DFT results

Within DFT-r2SCAN, Ta5Nb2Ni6 (10-11) (R-3m, No. 166) (thickness t = 8.3 Å) is found to have a density of states N(E) averaged over approximately EF ± 0.2 eV of 1.023 states/eV per atom.

Sr3CaPt2Pd (R3m, No. 160) was studied in vdW-DF-C09, where its average volume per atom equals 25.8 Å3/atom.

Within DFT-r2SCAN, a substitutional Br impurity at the Te site (site 1 of 3) in ordered CdSe0.625Te0.375 (P3m1, No. 156) (1 of 9 replaced) is found to have a calculated largest energy gap near the Fermi level of 0.392 eV and a calculated energy separation between the highest filled and lowest empty states of 0.000 eV.

Within DFT-r2SCAN, the (010) surface of In3GaNAs3 (Cm) (4.0 Å film) is found to have a mean nearest-neighbor separation of 2.241 Å, a slab thickness d between the centres of the outermost atoms of 3.236 Å and a shortest interatomic distance d_min of 1.865 Å.